crystal; symmetry; theory; remark; E_form [eV/atom]
Sc5Ti3N8; R-3m; WC; doubtful: it includes the strain energy of another functional's geometry; -2.02